Simulation summary

Within DFT-PBE, NbTi2ZrO8 (P-1) is found to have a volume of 11.6 Å³/atom.

WReS2Te2 (P-6m2) was studied in PET-OMat-S (machine-learned potential) (remark: doubtful: it includes the strain energy of another functional's geometry), where its formation energy equals -0.24 eV/atom.